Simulation summary

Zr2OSe3 (space group C2/m); r2SCAN+rVV10; density 5.61 g/cm^3; E_hull (compound itself excluded from the hull) 92 meV per atom; cohesion energy 5.86 eV atom⁻¹
Mg2Be3CN2 (space group P63/mmc); r2SCAN; density 2.89 g/cm^3; cohesion energy 4.71 eV atom⁻¹
Sr2AlS3 (space group Pc); r2SCAN; density 2.99 g/cm^3; E_hull (compound itself excluded from the hull) 67 meV per atom; cohesion energy 4.64 eV atom⁻¹
YV6W (space group P21/m); r2SCAN; density 7.23 g/cm^3; E_hull (compound itself excluded from the hull) 59 meV per atom; cohesion energy 4.98 eV atom⁻¹; total DOS at the Fermi energy 1.21 per eV per atom
ZnGeSiO5 (space group P2/c); r2SCAN+rVV10; density 3.49 g/cm^3; E_hull (compound itself excluded from the hull) 108 meV per atom; cohesion energy 5.29 eV atom⁻¹
HgWI6 (space group P-3); r2SCAN+rVV10; density 5.57 g/cm^3; E_hull (compound itself excluded from the hull) 102 meV per atom; cohesion energy 2.34 eV atom⁻¹
Mn4IrAl (space group Amm2); r2SCAN; density 8.68 g/cm^3; E_hull (compound itself excluded from the hull) 19 meV per atom; cohesion energy 4.29 eV atom⁻¹; total DOS at the Fermi energy 0.50 per eV per atom
Ta2Mn3Ge (space group P-3m1); r2SCAN; density 12.41 g/cm^3; E_hull (compound itself excluded from the hull) 132 meV per atom; cohesion energy 5.00 eV atom⁻¹; total DOS at the Fermi energy 0.53 per eV per atom
YCrMoN4 (space group Pmc21); r2SCAN; density 5.45 g/cm^3; E_hull (compound itself excluded from the hull) 139 meV per atom; cohesion energy 5.53 eV atom⁻¹
Pt2GaSe5F (space group Pmmn); r2SCAN+rVV10; density 7.49 g/cm^3; E_hull (compound itself excluded from the hull) 101 meV per atom; cohesion energy 4.06 eV atom⁻¹
Ti4In3B2 (space group Cmmm); r2SCAN; density 6.57 g/cm^3; E_hull (compound itself excluded from the hull) 76 meV per atom; cohesion energy 4.74 eV atom⁻¹; total DOS at the Fermi energy 0.49 per eV per atom
ordered AlSb0.25As0.75 (space group P-43m); r2SCAN+rVV10; density 3.89 g/cm^3; E_hull (compound itself excluded from the hull) 30 meV per atom; cohesion energy 3.85 eV atom⁻¹